{"formula": "Ag3Zn3Si2", "sg": "Pmm2", "xc": "PBEsol", "remark": "doubtful: it includes the strain energy of another functional's geometry", "energy of formation [eV/atom]": 0.15}
{"formula": "tetragonal Pb2HfTiO6", "sg": "I4/m, no. 87", "xc": "MACE-MPA-0 (machine-learned potential)", "energy of formation [eV/atom]": -2.58}
{"formula": "triclinic Rb4SnO4", "sg": "P-1, no. 2", "xc": "PBE", "energy of formation [eV/atom]": -1.48}
{"formula": "ScGaO3", "sg": "R3c", "xc": "RPBE", "remark": "doubtful: it includes the strain energy of another functional's geometry", "energy of formation [eV/atom]": -2.45}
{"formula": "tetragonal Ag3Co3Sn2", "sg": "P4mm, no. 99", "xc": "r2SCAN", "remark": "doubtful: it includes the strain energy of another functional's geometry", "energy of formation [eV/atom]": 0.20}
{"formula": "PbZn5S6", "sg": "P3m1", "xc": "revPBE", "energy of formation [eV/atom]": -0.65}
{"formula": "InAlO3", "sg": "Imma", "xc": "r2SCAN", "energy of formation [eV/atom]": -2.53}
{"formula": "monoclinic MgCd5O6", "sg": "Cm, no. 8", "xc": "PBE", "energy of formation [eV/atom]": -1.27}
{"formula": "monoclinic YScInN3", "sg": "C2/m, no. 12", "xc": "PET-MAD-S 1.6 (machine-learned potential)", "energy of formation [eV/atom]": -1.37}
{"formula": "Mo3C2", "sg": "Pnma", "xc": "r2SCAN", "remark": "doubtful: it includes the strain energy of another functional's geometry", "energy of formation [eV/atom]": -0.06, "experiment": "Mo3C2 (phase not stated): formation enthalpy -64 kJ/mol"}
{"formula": "ZrO2", "sg": "C2/m", "xc": "LAK", "remark": "doubtful: it includes the strain energy of another functional's geometry", "energy of formation [eV/atom]": -3.76, "experiment": "ZrO2 (phase not stated): formation enthalpy -1100.8 kJ/mol (298 K)"}
{"formula": "Pt4SiGe3", "sg": "Pm", "xc": "LDA", "remark": "doubtful: it includes the strain energy of another functional's geometry", "energy of formation [eV/atom]": -0.53}